Calculated properties

formula	space group	case	method	remark	result	measured
WMoSSe₃	P3m1	-1.5% isotropic strain within the (0001) plane	PBE+D3(BJ)	-	directional harmonic mean hole mass ⟨1/mh*⟩⁻¹ 1.065 m₀; strain energy Es 6.913 meV per atom; mean biaxial stress (tension positive) -3.835 GPa	-
Mn₂SeSO₈	Amm2	-1% isotropic strain within the (001) plane	PBE	-	directional harmonic mean hole mass ⟨1/mh*⟩⁻¹ 1.201 m₀; largest local spin magnetic moment μ_spin 4.508 μ_B; strain energy Es 1.217 meV per atom; mean biaxial stress (tension positive) -1.225 GPa	-
ZrWO₅	Pm	+1% isotropic strain within the (001) plane	GLLB-SC	-	directional harmonic mean hole mass ⟨1/mh*⟩⁻¹ 2.243 m₀	-
Pb₃ZrTi₂O₉	P3̄m1	-	PBE	-	directional harmonic mean hole mass ⟨1/mh*⟩⁻¹ 0.522 m₀	-
CaCu2O4	I41/a	-1.5% biaxial strain in the (001) plane	r2SCAN	doubtful	directional harmonic mean hole mass ⟨1/mh*⟩⁻¹ 4.326 m₀	-
β-InSe	-	-	PBE+D3	doubtful: the gap is so narrow that the bands may be inverted	directional harmonic mean hole mass ⟨1/mh*⟩⁻¹ 0.093 m₀	InSe (hexagonal): hole mass = 0.5 m_e (in the basal plane)
Ca₂TiSnO₆	P4mm	-	PBEsol	doubtful	directional harmonic mean hole mass ⟨1/mh*⟩⁻¹ 1.562 m₀	-
Ba2ZnWO6	Fm-3m	-	PBEsol	doubtful	directional harmonic mean hole mass ⟨1/mh*⟩⁻¹ 0.819 m₀	-
BaSrZr2O6	Pmm2	-1% uniaxial strain along [010]	r2SCAN	doubtful	directional harmonic mean hole mass ⟨1/mh*⟩⁻¹ 1.402 m₀	-
Cu₂PbO₂	C2/c	-0.75% isotropic strain within the (010) plane	r2SCAN	doubtful	directional harmonic mean hole mass ⟨1/mh*⟩⁻¹ 1.404 m₀	-
InTe	-	atomically thin sheet, biaxial strain ε∥ = +0.5%	LDA	-	directional harmonic mean hole mass ⟨1/mh*⟩⁻¹ 3.823 m₀; strain energy Es 0.383 meV per atom; average in-plane stress (tensile positive) 0.308 N/m	-
Ba₃Zr₂O₇	I4/mmm	-	optB88-vdW	-	directional harmonic mean hole mass ⟨1/mh*⟩⁻¹ 1.370 m₀	-